Calculated properties

With r²SCAN, we obtain for Mn<sub>4</sub>Fe<sub>3</sub>CaO<sub>12</sub> [R-3] a highest spin magnetic moment among all atomic sites of 4.010 μB.
Calculations on Cu<sub>2</sub>Na<sub>2</sub>TeO<sub>6</sub> [C2/m] with PBEsol+U yield a highest spin magnetic moment among all atomic sites of 0.706 μB.